According to r2SCAN+SOC, the (111) face of Th3Na in No. 221 (8.6 Å thick layer) has a workfunction of 3.5 eV. According to LDA, the (311) face of In in No. 225 (9.7 Å thick layer) has a workfunction of 4.2 eV. When In (phase not stated) is measured, the work function is 4.12 eV (polycrystal or average over low-index faces). At the PBE level, the (010) face of CdAg2 in No. 71 (8.3 Å thick layer) shows a workfunction of 4.1 eV. At the PBE level, a vanadium-for-platinum substitution in a sheet of PtTe2 (substitution level 1/12) shows a workfunction of 4.7 eV. At the r2SCAN level, the (11-20) face of NiCoFe in No. 156 (4.9 Å thick layer) shows a workfunction of 4.4 eV. At the LDA level, the (001) face of NaCl-type HfC (6.9 Å thick layer) shows a workfunction of 4.2 eV. When HfC (Fm-3m) is measured, the work function is 3.4 eV. According to PBE, a (100) film of HfTiSi2 (about 7 Å thick (on the ordered crystal's own axes)) has a workfunction of 3.8 eV. At the BLYP level, the (010) face of NiFeB2 in No. 31 (5.1 Å thick layer) shows a workfunction of 4.0 eV. At the RPBE level, the (001) face of rutile MoO2 in No. 136 (6.3 Å thick layer) shows a workfunction of 4.3 eV. Experimentally, MoO2 (P21/c) has a work function of 5.9 eV (photoemission spectroscopy). According to vdW-DF-C09, the (010) surface of MgAgN in Pnma (3.6 Å film) (remark: doubtful) has a workfunction of 3.8 eV. At the LDA level, the (100) face of RuTaO4 in No. 65 (9.6 Å thick layer) shows a workfunction of 4.8 eV. According to PBEsol, the (110) face of AgCo in No. 129 (5.8 Å thick layer) has a workfunction of 4.7 eV.